Computed values

compound  symmetry  theory  formation energy [eV atom⁻¹]
SrAgLaIn  P4mm  DFT (PBEsol)  -0.36
trigonal Ge1 Si1 Sn1  P3m1, trigonal  DFT (PBEsol)  0.09